Calculated properties

crystal & system & theory & remark & result \\
\hline
gaseous TaO2(OH)⁺ & doublet, cation of: hydroxodioxotantalum & ωB97X-D3(BJ) & - & shortest Ta-O distance (center to ligand) 1.689 Å; longest Ta-O distance (center to ligand) 1.864 Å; smallest O-Ta-O angle 98 degrees; largest O-Ta-O angle 109 degrees \\
gaseous TaO(OMe)3 & - & PBE0-D3(BJ) & - & shortest Ta-O distance (centre to ligand) 1.722 Å; longest Ta-O distance (centre to ligand) 1.887 Å; intrinsic atomic orbital charge on the central Ta 1.77 e; Bader charge on the central Ta 2.85 e \\
gaseous [Ta(OH)5]2 & - & PBE0-D3(BJ) & - & shortest Ta-O distance (centre to ligand) 1.895 Å; longest Ta-O distance (centre to ligand) 2.210 Å; intrinsic atomic orbital charge on the central Ta 1.92 e; Bader charge on the central Ta 3.10 e; distance between the two central atoms 3.443 Å \\
gaseous Ta(OMe)5⁻ & doublet, anion of: pentamethoxotantalum & ωB97X-D3(BJ) & the ion is at best metastable & shortest Ta-O distance (center to ligand) 1.960 Å; longest Ta-O distance (center to ligand) 2.052 Å; smallest O-Ta-O angle 88 degrees; largest O-Ta-O angle 178 degrees \\
gaseous TaO(OMe) & name: methoxooxotantalum & ωB97X-D3(BJ) & - & shortest Ta-O distance (center to ligand) 1.702 Å; longest Ta-O distance (center to ligand) 1.849 Å; O-Ta-O angle 109 degrees \\